Simulation summary

formula & symmetry & theory & average Fr Bader charge [e] & average Rb Bader charge [e] & average Br Bader charge [e] \\
\hline
rhombohedral RbFrBr$_{2}$ & R$\bar{3}$m & r²SCAN+rVV10 & 0.84 & 0.84 & -0.84 \\